Computed values

| formula | symmetry | case | functional | remark | r2SCAN dissociative adsorption energy of NH₃ (adjacent fragments) [eV] |
|---|---|---|---|---|---|
| YTa3C4 | R-3m | (01-18) surface | r²SCAN | on (01−18), N next to Y, H to C | -1.45 |
| (101̄4) Sr₆PbGeO₂ surface | R32 | - | r²SCAN | on (10−14), N next to Sr, H to O | -0.98 |
| (0 1 0) SrTi₂N₃ surface | Immm | - | r²SCAN | on (010), N next to Sr, H to N | -0.59 |
| (1 1 1) CeCoSn₂ surface | P2₁/m | - | r²SCAN | on (111), N next to Ce and Sn, H to Ce and Co | -0.20 |
| Sc6Ge2CSe3 | C2/m | (131) surface | r²SCAN | on (131), N next to Sc, H to C | -1.00 |
| YNi4Ge | P-6m2 | (11-21) surface | r²SCAN | on (11−21), next to Ni and Y | -1.77 |
| (0 1 0) CaEu₄C₃P₂ surface | Pnma | - | r²SCAN | on (010), N next to Eu, H to P | -1.08 |
| (0 0 1) LaCuGeN surface | P4/nmm | - | r²SCAN | on (001), nearest to La and N | -0.95 |